Calculated properties

- zinc-blende ZnTe(110)/cubic Gd3Ga5O12(110) heterostructure: r²SCAN+rVV10 with HSE06 band edges (remark: 4f levels left out) VBM of the film relative to the substrate 2.81 eV, CBM of the film relative to the substrate -0.354 eV
- rhombohedral RbPrSe2(0001)/trigonal Ag2BaS2(0001): r²SCAN+rVV10 W_sep 0.620 J/m^2, d_min (film–substrate) 2.49 Å, potential step due to the interface dipole -3.89 eV
- tetragonal AgAlS2(101)/tetragonal CdSnP2(100): r²SCAN+rVV10 W_sep 0.705 J/m^2, d_min (film–substrate) 2.12 Å, potential step due to the interface dipole 0.304 eV
- junction between Si1−xGex (x = 0.25) and Si0.875Ge0.09375Sn0.03125 on a (001) Si0.75Ge0.25 substrate: HSE06 with spin–orbit coupling CBM of the second layer relative to the first layer -0.0486 eV, VBM of the first layer relative to the second layer 0.0340 eV, theoretical band gap Eg of the first layer 1.02 eV, theoretical band gap Eg of the second layer 1.01 eV